Calculated properties

| Formula | System | Functional | Remark | Isotropic hyperfine interaction constant of the ¹⁷O nucleus [MHz] | ¹⁷O hyperfine principal value (smallest in magnitude) [MHz] | ¹⁷O hyperfine tensor eigenvalue of second-largest magnitude [MHz] | ¹⁷O hyperfine principal value (largest in magnitude) [MHz] |
|---|---|---|---|---|---|---|---|
| amorphous In-Ga-Zn oxide (In:Ga:Zn = 1:3:6) | O atom (neighbours Ga at 1.91 Å (which has 3 O), Zn at 1.93 Å (4 O), Zn at 2.00 Å (4 O), Zn at 2.00 Å (4 O); 3.81 Å from the defect) at an O vacancy holding one H (charge 0; as H on metal; the missing O was bonded to 1 In, 1 Ga and 1 Zn; nearest metals Ga at 2.1 Å, Zn at 2.2 Å, In at 2.2 Å, Zn at 3.3 Å and Zn at 3.5 Å) | LAK on r2SCAN geometries | not checked against measurements; a learned potential made the glass; it may ionize in a larger cell; this form is never the stable one in HSE06 | -77.5 | -68.4 | -68.5 | -95.7 |